According to PBEsol on HSE06 geometries, the Sb_Si–Au_Si pair in Si (charge 0, spin 1, about C3v symmetry, nucleus: Si with 3 Si at 2.33 to 2.35 Å and 1 Sb at 2.53 Å, 4.17 Å from the atom with the most spin, mean of 3 alike) (remark: the ground state is unsure; the isotropic part lacks core polarization) has an isotropic hyperfine interaction with the ²⁹Si nucleus of -1.61 MHz and a silicon-29 dipolar hyperfine coupling constant (A∥ − A_iso)/2 of -1.13 MHz.